Q: What does r²SCAN give for monoclinic Ba2Ni2US5 (barium nickel uranium sulfide) (space group C2/m, No. 12)?
A: The minimum Ni–S interatomic distance is 2.27 Å, the minimum U–S interatomic distance is 2.66 Å and the minimum Ba–S interatomic distance is 3.08 Å.

Q: What does r²SCAN + spin-orbit coupling give for monoclinic Tl2ThCl6 (thallium thorium chloride) (space group P21/c, No. 14)?
A: The valence-band spin splitting is 0.00 meV, the coefficient α of the SOC-induced valence-band spin splitting is 0.00 eV Å, the conduction-band spin splitting Δ_c is 0.00 meV and the conduction-band spin-splitting constant α is 0.00 eV Å.

Q: What does r²SCAN give for Zr10IrSb5 (space group I422)?
A: The Re(ε) at 633 nm is -3.1 and the ε_2 at 633 nm is 16.

Q: What does r²SCAN give for MgRhIrSi (space group F-43m)?
A: The density of states at the Fermi level is 0.33 per eV per atom.

Task: estimate the r²SCAN result for orthorhombic Mg-Zr-Ta compound MgZr2Ta (space group Pmmm, No. 47).
Answer: Re(ε) at 633 nm -3.5 and ε_2 at 633 nm 23

Q: What does HSE06 give for tetragonal ordered Hg0.75Cd0.25S (space group I-42m, No. 121)?
A: The computed minimum direct band gap is 0.82 eV, the computed band gap in the presence of spin-orbit coupling is 0.80 eV and the computed direct gap E_g,dir with spin-orbit coupling included is 0.80 eV.

Task: estimate the r²SCAN result for tetragonal V-Fe compound V3Fe (space group P4/mmm, No. 123).
Answer: heat of formation -0.07 eV per atom

Q: What does r²SCAN give for ternary skutterudite Rh2Ge3S3 (space group R-3, No. 148)?
A: The computed minimum direct band gap is 0.97 eV.